Relaxed structures from a DFT study of the reaction Ge-O-H* + SiH(NMe2)3 → Ge-O-SiH(NMe2)2* + HNMe2 (next cycle's ligand exchange; following O-H* + GeCl4 → O-GeCl3* + HCl and then O-GeCl3* + H2O → O-GeCl2(OH)* + HCl and then O-GeCl2(OH)* + H2O → O-GeCl(OH)2* + HCl and then O-GeCl(OH)2* + H2O → O-Ge(OH)3* + HCl; the grafted Ge is bonded to one O of the surface) on α-cristobalite SiO2(101) with 4.9 single silanols per nm²

They can include metastable forms, forms that only their symmetry keeps from distorting, and reference structures, such as a clean host or a free molecule. Many lattices were held, and may come from another functional. Learned potentials proposed many of the starting structures, and made any amorphous part.

A slab (4 C, 1 Ge, 30 H, 2 N, 67 O and 33 Si atoms), relaxed in r2SCAN+rVV10 with the first 40 atoms held:
137
Lattice="12.8567 0 0 -2.0524 12.6918 0 0 0 27.5" pbc="T T F"
H 7.08 2.814 6
H 3.353 5.987 6
H -0.375 9.16 6
H 8.755 12.333 6
H 1.73 0.184 6.474
H 10.859 3.357 6.474
H 7.132 6.53 6.474
H 3.405 9.703 6.474
O 5.86 1.102 7.332
O 2.133 4.275 7.332
O 11.262 7.448 7.332
O 7.535 10.621 7.332
Si 6.589 2.542 7.355
Si 2.862 5.715 7.355
Si -0.866 8.888 7.355
Si 8.264 12.061 7.355
Si 2.254 0.294 7.843
O 9.266 0.518 7.774
Si 11.383 3.467 7.843
O 5.539 3.691 7.774
Si 7.656 6.64 7.843
O 1.812 6.864 7.774
Si 3.929 9.813 7.843
O 10.942 10.037 7.774
O 0 2.816 7.898
O 9.129 5.989 7.898
O 5.402 9.162 7.898
O 1.675 12.335 7.898
Si 5.232 0.017 8.345
O 2.383 1.84 8.29
Si 1.505 3.19 8.345
O 11.512 5.013 8.29
Si 10.634 6.363 8.345
O 7.785 8.186 8.29
Si 6.907 9.536 8.345
O 4.058 11.358 8.29
O 7.806 2.577 8.414
O 4.078 5.75 8.414
O 0.351 8.923 8.414
O 9.48 12.096 8.414
Si 9.105 1.718 8.849
Si 10.778 11.24 8.847
O 10.409 2.672 8.867
Si 5.38 4.894 8.852
O 6.681 5.851 8.866
Si 1.649 8.064 8.852
O 2.953 9.02 8.868
O -0.771 12.191 8.869
O 5.244 0.635 9.838
O 1.558 3.824 9.826
O 10.66 7.005 9.827
O 6.926 10.18 9.824
O 8.904 1.125 10.337
O 1.445 7.468 10.34
O 10.556 10.671 10.34
O 5.203 4.323 10.353
Si 4.654 0.405 11.321
O 0.173 2.118 11.255
Si 0.921 3.552 11.278
O 9.294 5.303 11.27
Si 10.041 6.737 11.291
O 5.505 8.517 11.268
Si 6.308 9.924 11.289
O 1.84 11.67 11.367
O -0.122 4.736 11.616
O 3.622 1.599 11.677
O 9.002 7.916 11.663
O 5.299 11.12 11.682
Si 9.465 1.315 11.844
Si -1.74 10.831 11.846
Si 5.741 4.523 11.87
Si 1.979 7.637 11.86
O 10.936 0.665 11.996
O 3.457 7.01 12.02
O -0.271 10.178 11.96
O 7.205 3.878 12.063
O 9.601 2.875 12.231
O 5.858 6.084 12.268
O 2.109 9.197 12.261
O -1.609 12.378 12.304
O 5.858 0.468 12.399
Si 12.461 1.074 12.357
O 2.088 3.593 12.4
Si 8.746 4.241 12.371
O 11.23 6.764 12.389
Si 4.981 7.435 12.36
O 7.5 9.929 12.379
Si 1.244 10.555 12.379
O 8.457 0.548 12.847
Si 3.428 2.774 12.778
O 4.707 3.749 12.842
Si -0.33 5.87 12.756
O 0.958 6.847 12.839
Si 8.812 9.073 12.783
O 10.11 10.04 12.835
Si 5.104 12.273 12.804
O -0.211 1.804 13.793
O 8.88 4.852 13.867
O 5.208 8.022 13.86
O 1.319 11.079 13.888
H 4.903 8.914 14.065
O -0.665 5.147 14.178
H 9.77 5.059 14.18
O 4.862 11.566 14.239
O 3.28 2.144 14.278
H -0.366 4.232 14.263
O 8.641 8.476 14.279
H 2.426 1.75 14.513
H 7.815 8.01 14.456
H 12.512 1.248 14.621
H 10.406 0.032 14.747
H 9.526 11.402 14.805
H 4.219 12.023 14.818
H -1.015 10.102 14.983
H 4.544 1.015 15.1
C 9.02 12.159 15.408
Ge 1.348 11.803 15.462
O 4.783 0.181 15.552
O -0.192 12.675 15.594
H 10.393 9.365 15.678
C -1.442 9.692 15.901
N 12.053 0.372 16.027
H 10.807 2.069 16.061
H -0.854 8.808 16.178
H 8.398 11.652 16.157
O 1.519 10.619 16.723
Si -1.396 12.377 16.679
C 11.396 1.461 16.758
N -1.406 10.683 16.983
H 0.623 10.46 17.083
H 12.139 2.108 17.23
H 10.718 1.084 17.535
H 0.924 0.372 17.96
H 9.721 9.953 17.992
C 10.775 10.199 18.185
H 11.266 9.291 18.552
H 10.819 10.951 18.977

A slab (4 C, 1 Ge, 30 H, 2 N, 67 O and 33 Si atoms), relaxed in r2SCAN+rVV10 with the first 40 atoms held:
137
Lattice="12.8567 0 0 -2.0524 12.6918 0 0 0 27.5" pbc="T T F"
H 7.08 2.814 6
H 3.353 5.987 6
H -0.375 9.16 6
H 8.755 12.333 6
H 1.73 0.184 6.474
H 10.859 3.357 6.474
H 7.132 6.53 6.474
H 3.405 9.703 6.474
O 5.86 1.102 7.332
O 2.133 4.275 7.332
O 11.262 7.448 7.332
O 7.535 10.621 7.332
Si 6.589 2.542 7.355
Si 2.862 5.715 7.355
Si -0.866 8.888 7.355
Si 8.264 12.061 7.355
Si 2.254 0.294 7.843
O 9.266 0.518 7.774
Si 11.383 3.467 7.843
O 5.539 3.691 7.774
Si 7.656 6.64 7.843
O 1.812 6.864 7.774
Si 3.929 9.813 7.843
O 10.942 10.037 7.774
O 0 2.816 7.898
O 9.129 5.989 7.898
O 5.402 9.162 7.898
O 1.675 12.335 7.898
Si 5.232 0.017 8.345
O 2.383 1.84 8.29
Si 1.505 3.19 8.345
O 11.512 5.013 8.29
Si 10.634 6.363 8.345
O 7.785 8.186 8.29
Si 6.907 9.536 8.345
O 4.058 11.358 8.29
O 7.806 2.577 8.414
O 4.078 5.75 8.414
O 0.351 8.923 8.414
O 9.48 12.096 8.414
Si 9.105 1.719 8.85
Si 5.383 4.896 8.841
Si 10.775 11.237 8.849
O 10.41 2.673 8.866
O 6.681 5.854 8.864
Si 1.649 8.062 8.85
O 2.951 9.021 8.867
O -0.774 12.189 8.869
O 5.234 0.636 9.841
O 1.543 3.799 9.842
O 10.69 7.024 9.814
O 6.917 10.181 9.827
O 8.899 1.151 10.345
O 5.228 4.3 10.332
O 1.456 7.444 10.331
O 10.536 10.651 10.334
O 9.298 5.313 11.208
Si 4.629 0.431 11.324
O 0.148 2.136 11.327
Si 0.923 3.554 11.31
Si 10.044 6.749 11.259
O 5.465 8.576 11.296
Si 6.292 9.966 11.299
O 1.761 11.724 11.359
O -0.104 4.758 11.643
O 8.994 7.92 11.611
O 3.643 1.663 11.688
O 5.317 11.189 11.681
Si 5.766 4.578 11.831
Si 1.981 7.656 11.848
Si 11.083 10.805 11.847
Si 9.458 1.342 11.853
O 10.917 0.676 11.997
O -0.303 10.152 11.957
O 7.222 3.929 12.09
O 3.448 7.018 12.055
O 9.616 2.907 12.238
O 5.897 6.149 12.154
O 2.105 9.23 12.18
Si 8.775 4.279 12.343
Si 1.211 10.562 12.342
O -1.621 12.357 12.273
O 5.814 0.461 12.421
Si 12.443 1.04 12.386
O 2.091 3.606 12.43
O 11.208 6.773 12.382
Si 4.971 7.462 12.364
O 7.486 9.937 12.391
Si 3.466 2.835 12.796
O 4.714 3.861 12.823
Si -0.333 5.91 12.758
O 0.943 6.901 12.84
Si 8.781 9.046 12.759
O 10.074 10.019 12.84
Si 5.094 12.319 12.824
O 8.425 0.62 12.857
O 8.979 4.963 13.814
O 12.587 1.655 13.881
O 5.069 8.004 13.886
O 1.346 11.037 13.869
H 9.889 4.95 14.148
O -0.695 5.229 14.197
H 5.927 8.311 14.202
O 8.458 8.329 14.182
O 3.34 2.244 14.299
H 8.697 7.398 14.265
O 4.918 11.687 14.299
H -0.272 4.387 14.402
H 0.231 1.104 14.508
H 6.456 3.094 14.502
H 4.056 11.767 14.734
H 2.291 1.165 14.923
H 4.144 2.263 14.926
H 6.957 1.498 15.096
O 1.812 0.378 15.301
C 6.59 2.481 15.396
Ge 0.93 11.781 15.38
H 4.731 4.363 15.897
O 2.512 12.381 15.882
H 7.358 2.954 16.022
N 5.317 2.352 16.121
H 0.502 9.685 16.161
O 0.306 10.575 16.474
C 4.885 3.63 16.696
Si 5.02 0.852 16.956
H 3.943 3.502 17.232
H 4.007 10.925 17.264
H 5.718 11.363 17.294
H 5.634 4.039 17.388
N 6.435 0.258 17.67
H 3.868 1.148 17.843
C 4.746 11.548 17.769
H 8.366 1.069 17.924
H 7.032 2.182 18.276
C 7.358 1.141 18.356
H 4.808 11.228 18.818
H 7.43 0.894 19.424
